DFT results

Ni(tmeda)Cl2 adsorbed on Ni/Si-terminated NiSi(111) precovered with 2.6 N(CH3)2 per nm², 1.54 nm² cell, tmeda: tetramethylethylenediamine / r2SCAN+rVV10//rev-vdW-DF2 (remark: the same calculation in rev-vdW-DF2 missed its lab check on clean surfaces; an adsorbed state may be short-lived; it may split as it lands; may be bound too weakly, as this method favours another spin; it binds differently on the clean surface) / adsorption energy difference from the bare surface (positive if weaker): 1.78 eV
Rh(hfac)(CO)2 adsorbed on Rh(211) precovered with 5.6 CO per nm², 1.78 nm² cell, hfac: hexafluoroacetylacetonate / rev-vdW-DF2 (remark: this method missed its lab check on clean surfaces; it binds differently on the clean surface) / adsorption energy difference from the bare surface (positive if weaker): 1.41 eV
Mo((CH3)3CN)2Cl2 adsorbed on Mo(110) precovered with 3.4 C2H5 per nm², 1.75 nm² cell / r2SCAN+rVV10//rev-vdW-DF2 (remark: the same calculation in rev-vdW-DF2 missed its lab check on clean surfaces; it may split as it lands; an adsorbed state may be short-lived) / adsorption energy difference from the bare surface (positive if weaker): 1.62 eV
BH₂(ad) on an Ir(211) slab preloaded with 1.6 acac ligands per nm², 1.82 nm² cell, acac: acetylacetonate / rev-vdW-DF2 (remark: this method missed its lab check on clean surfaces; the layer rearranges into a lower form than its reference; an adsorbed state may be short-lived; the search may have missed a lower arrangement of the layer; the clean surface's cell may differ in width) / adsorption energy difference from the bare surface (positive if weaker): 0.09 eV
Ru(dmbd)(CO)3 adsorbed on Ru(10-15) precovered with 5.9 O per nm², 1.69 nm² cell, dmbd: 2,3-dimethylbutadiene / optB88-vdW//rev-vdW-DF2 (remark: the same calculation in rev-vdW-DF2 missed its lab check on clean surfaces; it may split as it lands; the search may have missed a lower arrangement of the layer; it binds differently on the clean surface) / adsorption energy difference from the bare surface (positive if weaker): 1.54 eV
SiH₂I₂ on CoSi₂(111) with Si termination and an Co precoverage of 5.4 per nm², simulation cell of 1.12 nm² in the surface plane / r2SCAN+rVV10//rev-vdW-DF2 (remark: the same calculation in rev-vdW-DF2 missed its lab check on clean surfaces; may include the slab's own magnetism; an adsorbed state may be short-lived; it may split as it lands; it binds differently on the clean surface) / adsorption energy difference from the bare surface (positive if weaker): -2.45 eV